Computed values

[DFT-HSE06] interstitial H near the interface of ZrO2/SiO2 on Si(001), 1.3 Å into the amorphous SiO2 from interface 1, the upper (001) face of Si against SiO2, bonded to 1 O at charge +1, bonded to 1 Si at charge -1, Fermi level at the VBM of Si, against H2 molecules (remark: one site in one model; its rebonding leaves an atom further out short of a bond; not checked against measurements): defect formation energy E_f for q = 0 = 1.21 eV
[LAK on r2SCAN geometries] amorphous In-Ga-Zn oxide (In:Ga:Zn = 1:1:2), O atom (bonded to 1 In and 2 Zn at 1.87 to 2.09 Å), defect-free, quenched sample 8 (remark: such values missed their lab check; a learned potential made the glass): ¹⁷O C_Q = 4.60 MHz
[rev-vdW-DF2] adsorbate-free Ru(0001), band of the C-O stretch of CO bonded to Ru (mixed with the C-O stretch of CO bonded to W; one mode per cell) at the reacting site before the step W(CO)5* → W(CO)4* + CO* (earlier: W(CO)6 dissociates at its bond to CO), supercell cross-section 1.0 nm² (remark: not checked against measurements): IR intensity per cell with the field normal to the surface = 12 km/mol
[r2SCAN+rVV10] Ga2O3 (amorphous), one Ne atom, at one cell's bottleneck, in a ring of 4 Ga and 4 O atoms, centred 2.03 Å from the nearest atom of the undisturbed glass, closest contact Ne to O 2.20 Å, at the transition state (remark: a learned potential made the glass): q_Bader(Ne) = -0.06 e, maximum displacement d_max of any glass atom = 0.33 Å, deformation energy of the glass = 0.59 eV
[rev-vdW-DF2] (0001) surface of β-Si3N4 bearing 6.0 NH2 and 6.0 NH per square nanometer, band of the C-C stretch of CH2 bonded to C and Si (mixed with the rock of CH3 bonded to C; C-C stretch of CH3 bonded to C; the lower in wavenumber of 2 such; one mode per cell) at the reacting site after the step N-H* + Si(nPr)Cl3 → N-Si(nPr)Cl2* + HCl, supercell cross-section 1.5 nm² (remark: the product may have lower forms): average length of the stretching bonds = 1.532 Å
[DFT-r2SCAN] amorphous InGaZnO4 quenched at 3 K/ps, O atom (bonded to 2 Ga and 1 Zn; 3.03 Å from the defect) at an O vacancy with one H 2.3 Å away (charge -1; as H on metal; the missing O was bonded to 2 In and 1 Ga; the metals nearest to the vacant site are Ga at 1.4 Å, In at 1.8 Å, In at 2.2 Å, Ga at 3.3 Å and Zn at 3.5 Å) (remark: not checked against measurements; a learned potential made the glass; metals trap two of the electrons, and in HSE06 such forms are almost never as stable as charge +1; without the cell's charged background, about 0.2 eV higher per unit of positive charge; with the core hole its sign may differ): initial-state chemical shift of the O 1s binding energy from its mean in the defect-free film = 0.22 eV, O 1s BE shift (initial state only, same atom, defective minus pristine) = 0.05 eV
[DFT-HSE06] monoclinic ZrO2 (space group P21/c), Li on Zr's site, charge -2, spin 1/2, about C1 symmetry (remark: this charge is never the stable one): combined contribution of all lithium atoms to the net spin magnetisation = 0.00 electrons, combined contribution of all oxygen atoms to the net spin magnetisation = 1.03 electrons, combined contribution of all zirconium atoms to the net spin magnetisation = -0.03 electrons
[rev-vdW-DF2] interstitial F in the subsurface of Al-terminated RuAl(100), 7 F adatoms per cell (9.8 nm⁻²), the most weakly bound one moved to its preferred site between 2.15 and 4.3 Å deep while the rest remain adsorbed: F vibrational frequency (lowest of three modes, frozen lattice) = 333 cm-1, intermediate frequency among the three frozen-host vibrational modes of the fluorine atom = 378 cm-1, ν_max(F) (highest of 3 modes, fixed host) = 444 cm-1
[DFT-r2SCAN] silicon (Si), nearest-neighbor Pt_{Si}–Zn_{Si} pair, ground-state configuration in each charge state: algebraically smallest eigenvalue of Pij, the elastic dipole tensor, in the 0 charge state (positive if the crystal expands) = -4.0 eV, median of the three elastic dipole tensor eigenvalues for the defect with charge 0 (positive when the crystal tends to expand) = 0.5 eV, largest eigenvalue of the defect force-dipole tensor at charge 0 (positive when the defect expands the lattice) = 0.5 eV
[DFT-r2SCAN] Ti replacing Al in the TiN(001) / a-Al2O3 / TiN(001) stack with 5.2 O atoms per nm² in excess, distance to the outermost electrode plane 9.4 Å, interface 1, in am-Al2O3, coordination 4 O, sheet density 8.6×10¹³ cm⁻² (remark: one site in one model): q at EF of the electrode = 1 e, Bader electrons gained by the electrode from the defect = 0.36, titanium Bader charge = 2.30 e, minimum bond length at the Ti atom (Ti–O bond) = 1.800 Å
[DD-r2SCAN] wurtzite beryllium oxide, nearest-neighbor F_{O}–V_{Be} pair, ground-state configuration in each charge state (remark: not checked against measurements): P_min (q = -1, EF at VBM), lowest principal value of the elastic dipole tensor Pij (P > 0 for expansion) = 0.6 eV, middle principal elastic dipole moment at charge -1, Fermi level at VBM (sign convention: positive expands the crystal) = 6.9 eV, P_max(q = -1, EF = E_VBM), largest eigenvalue of the elastic dipole tensor (positive = expansion) = 7.6 eV
[RPBE//rev-vdW-DF2] the reaction HCO* → CH* + O* on Al-terminated NiAl(100) (remark: not checked against measurements): reaction energy for separately adsorbed reactants and products = -1.12 eV
[HSE06-D3//r2SCAN+rVV10] hexafluorobutadiene adsorbed on Si0.5Ge0.5(100), with OH on each dimer's Si and H on its Ge, on alternate sides of the row, non-dissociative adsorption, θ = 0.82 nm⁻² (remark: not checked against measurements; one random arrangement of the alloy; at best metastable, as a reacted form is lower in r2SCAN+rVV10): adsorbate binding energy Eb (more negative = stronger binding) = -0.42 eV
[HSE06 at r2SCAN's lattice] 4H-silicon carbide, nearest-neighbor B_{C}–F_{i} pair, 4H polytype, charge +1, Cs symmetry, local vibrational mode: the highest of 2, mainly a stretch of F-B (remark: may lie within the host's longitudinal optical band): vibrational frequency in the harmonic approximation = 1035 cm-1
[harmonic transition-state theory on RPBE//rev-vdW-DF2] bond scission step SiH2I2* → SiH2I* + I* on the Co/Si-terminated (100) facet of CoSi decorated with Co adatoms at 20.5 nm⁻², cell cross-section 1.17 nm^2 (remark: further bonds break past the saddle): log10 of the reaction probability per gas-surface collision at 300 °C = -4.7
[r2SCAN ΔSCF on r2SCAN+rVV10 geometries] NH/TiN(111) (1 ML, bulk-continuation N sites), N atom (in C6H18N3Ti; bonded to 2 C and Ti; accepting an H bond from N; one of 2 alike) of the adsorbed product of the step N-Ti(NEtMe)3* + NH3 → N-Ti(NH2)(NEtMe)2* + HNEtMe (earlier: Ti(NEtMe)4 binds at N-H and loses NEtMe as HNEtMe), coverage 1.08 × 10¹⁴ cm⁻² (remark: not checked against measurements; an idealized termination; the product may have lower forms): initial-state part of the N 1s shift (relative to N bonded to 2 C and Ti in gaseous Ti(NEtMe)4, after adding the adsorbate-free surface's work function) = -0.75 eV
[DFT-PBEsol] hydroxylated m-HfO2(-111) surface (OH coverage: 2.3 nm⁻² terminal, 2.3 nm⁻² bridging), band of the symmetric C-H stretch of CH2 bonded to Al and C (one mode per cell) at the reacting site after the step O-H* + AlEt3 → O-AlEt2* + C2H6, supercell cross-section 1.3 nm² (remark: not checked against measurements; the product may have lower forms): IR intensity per cell with the field normal to the surface = 5.7 km/mol
[optB88-vdW//rev-vdW-DF2] SiHC(CH3)(NCH3)2(ads) → SiC(CH3)(NCH3)2(ads) + H(ads) on the Co(0001) surface (remark: the same calculation in rev-vdW-DF2 missed its lab check): energy barrier for the surface reaction from the adsorbed initial state = 0.08 eV
[DFT-r2SCAN] Mo3Al (space group Pm-3n), one P atom captured by the Al monovacancy, vacancy creation plus P insertion beside 12 Mo, PH3 dissociating to supply P and give off H2, removed Al at the pure element's chemical potential (remark: not checked against measurements): solution energy without ZPE correction = 0.20 eV, zero-point-corrected energy of solution ΔE_sol = 0.00 eV
[r2SCAN+rVV10//rev-vdW-DF2] reaction Mo((CH3)3CN)2Cl2* + Zn* → Mo((CH3)3CN)2Cl* + ZnCl* on Mo(110) precovered with 14.3 Zn per nm², cell cross-section 1.75 nm^2 (remark: the same calculation in rev-vdW-DF2 missed its lab check on clean surfaces' barriers; the clean surface was searched harder than the layer): coverage-induced shift of the transition-state energy from its clean-surface value, both relative to the gas phase = 4.01 eV
[DFT-r2SCAN] hexagonal lanthana, nearest-neighbor N_{O}–Si_{La} pair, charge -2, at a 6-fold site of O, C1 but nearly Cs symmetry, local vibrational mode: the 2nd highest of 3, mainly a stretch of O-Si (remark: its lab check passed, but had no case like this): vibrational frequency in the harmonic approximation = 612 cm-1, ω_harm (defect ²⁸Si → ³⁰Si) = 606 cm-1, harmonic vibrational frequency with ¹⁸O substituted for ¹⁶O at an O site 1.76 Å from the defect Si atom = 595 cm-1
[r2SCAN+rVV10] WO3 (amorphous), reaction W-O + HCl → W-Cl + H-O of one molecule with one W-O bond, at the TS for cleavage of one typical W–O bond (length 1.93 Å, W–O–W angle 109°, W center bound to 6 O, departing O to 2 W) (remark: a learned potential made the glass; its cells are open ones, with large voids; the attacked bond doesn't fully break): QTAIM charge of the attacked W center = 3.05 e, partial charge (Bader) on the leaving O = -1.18 e, partial charge (Bader) on the molecule's Cl = -0.53 e, partial charge (Bader) on the transferred H = 0.60 e
[DFT-r2SCAN] germanium (Ge), nearest-neighbor P_{Ge}–O_{i} pair, at the measured lattice, charge +1, Cs symmetry, atom: the defect's O, with 1 P and 1 Ge as neighbours: highest single-atom vibrational wavenumber with all other atoms frozen = 877 cm-1, single-atom vibrational frequency along the axis of intermediate stiffness with all other atoms frozen = 276 cm-1, lowest vibrational wavenumber from the single-atom partial Hessian (all other atoms frozen) = 124 cm-1
[DFT-r2SCAN] amorphous InGaO_x (In/Ga = 3/1), O atom (bonded to 3 In and 1 Ga; 3.43 Å from the defect) at interstitial H (charge -1; as a hydroxyl; nearest metals Ga at 2.3 Å, In at 2.7 Å, In at 2.8 Å, In at 2.9 Å and In at 3.1 Å) (remark: not checked against measurements; a learned potential made the glass; metals trap two of the electrons, and in HSE06 such forms are almost never as stable as charge +1; includes a lasting rearrangement of the glass; without the cell's charged background, about 0.2 eV higher per unit of positive charge; with the core hole its sign may differ): initial-state chemical shift of the O 1s binding energy from its mean in the defect-free film = 0.33 eV, O 1s BE shift (initial state only, same atom, defective minus pristine) = -0.03 eV